[r2SCAN] Zn2Pb2PBi2Sb in P1: calculated band gap = 0.0 eV
[rev-vdW-DF2] MnPtS4 in C2/m: magnetic moment = 0.5 μB per atom